Simulation summary

CeSi2 in I41/amd by HSE06 hybrid DFT => cell volume per atom 19.1 Å³ per atom
Al3PO7 in R3m by DD-r2SCANH => computed min. direct gap 9.583 eV
NbAg2 in Immm, no. 71, fixed NbPd2 cell by r2SCAN meta-GGA => mean density of states in a window of roughly ±0.2 eV centred on EF 0.560 states/eV per atom, mean Fermi speed 4.139 10⁵ m/s
CuPS3 in C2/m, no. 12, C2/m configuration, 57% heteroatomic pairs by GGA-PBEsol => unit-cell parameter a 10.39 angstrom, b 6.355 angstrom, lattice parameter c 7.618 angstrom, volumetric mass density 3.113 g/cm^3, ⟨dNN⟩ 2.102 angstrom
ordered ZnS0.5Se0.5 in R3m, no. 160, at p = 1.5 GPa by GLLB-SC => mh* (harmonic average over directions) 0.336 m0
C2HgN2Se2 in C2/m by r2SCAN+D3(BJ) => me* 0.71 m0
Eu2MnH6 in P-3m1 by TM (remark: doubtful: it includes the strain energy of another functional's geometry) => formation energy from the elements -0.50 eV/atom
Co5Ni3Ru2 in Amm2, no. 38 by GGA-PBEsol => cell volume per atom 11.0 Å³ per atom